## Ba₂YPtO₆ [Fm-3m]
r²SCAN results
reflectance at a wavelength of 450 nm: 12 %
reflectance at a wavelength of 550 nm: 11 %
reflectance at a wavelength of 633 nm: 9 %
reflectance at a wavelength of 650 nm: 10 %

## Nb₃MoGa [Imma]
r²SCAN results
resistivity–mean free path product along the worst axis: 26.5 ×10⁻¹⁶ Ω m²

## C₁₃H₁₇ClN₄O₃ [P-1]
r2SCAN+rVV10 results
electron effective mass me* at 13° to [1−10]: 2.5 mₑ
me* at 22° from a: 12 mₑ

## Tl₃ZrBr₆ [P2₁/c]
r2SCAN+rVV10 results
formation energy: -1.17 eV atom⁻¹

## sulphotsumoite (Bi₃Te₂S)
r2SCAN+rVV10 results
average Bader charge of Bi: 0.65 e
average Bader charge of Te: -0.57 e
average Bader charge of S: -0.81 e

## Pa2AmO6 [P-3m1]
r²SCAN results
DOS at the Fermi level: 0.50 per eV per atom

## C₃₂H₃₆FeN₄ [P-1]
r2SCAN+rVV10 results
C24: -0.1 GPa
C25: -2.6 GPa
C26: 3.8 GPa
C34: 1.6 GPa
C35: -2.8 GPa
C36: 4.2 GPa

## LaPdCu [C2/m]
r²SCAN results
real dielectric function ε1(633 nm): 2.1
imaginary permittivity ε″ at 633 nm: 15